First-principles data

| Compound | System | Functional | Remark | Solution energy (hexagonal La2O3 consumed, monoclinic HfO2 formed) [eV per La] | Unsigned change in vacuum-level step relative to the undoped film [eV] |
|---|---|---|---|---|---|
| freestanding HfO2 membrane with (001) faces and 6 cation layers, derived from the monoclinic P21/c polymorph | 2×1 cell, bare, doped with 2 La for Hf and 1 O vacancy per 53 Å² cell, dopants in the middle layers | LDA on r2SCAN+rVV10 geometries | not checked against measurements; the doped film is only metastable | 0.967 | 0.55 |